Calculated properties

- InAs, (110)-cut slab, about 13 Å thick, with Sb for the outermost As: PBE+D2 IP 4.52 eV
- As2SSe2 [No. 8], two-dimensional structure, 2 layers: LDA (remark: doubtful) IP 5.14 eV
- WMoO6 [No. 31], two-dimensional structure, 1 layer: HSE06@PBE (remark: doubtful) IP 9.93 eV
- (100) In2GaP3 surface [No. 44], 8.0 Å film: HSE06@PBE IP 5.66 eV
- (11-20) Sn2SSe surface [No. 166], 8.3 Å film: HSE IP 4.84 eV
- zinc-blende SnC [F-43m], (110) surface, 7.1 Å film, hydrogen-capped: HSE06@PBE IP 5.03 eV
- 3R-InSe, two-dimensional structure, 2 layers: PBE+D3 IP 5.63 eV
- (11-20) Li2HCl surface [No. 166], 11.6 Å film: PW91 IP 5.44 eV
- (11-20) Ge5Si2C3 surface [No. 160], 6.9 Å film: GGA-PBE IP 4.54 eV
- WMoS2Se2 [Cm], sheet, 2 layers: GGA-PBEsol IP 5.22 eV
- (11-20) CaCuP surface [No. 194], 6.0 Å film: GGA-PBEsol IP 4.15 eV
- (100) alpha-CdSO4 surface, 9.9 Å film: PW91 IP 7.70 eV
- (100) theta-Al2O3 surface [No. 12], 11.5 Å film: HSE06@PBE IP 8.29 eV
- (11-20) Ge3C surface [No. 160], 7.3 Å film: r²SCAN IP 4.42 eV
- (100) GeTiO4 surface [No. 65], 6.4 Å film: GGA-PBEsol IP 7.82 eV
- (010) PbCd4S5 surface [No. 12], 3.9 Å film: WC IP 5.39 eV